At the r2SCAN+U level, SrMnSi2O6 (I4/m, #87) shows a heat of formation of -2.9 eV/atom.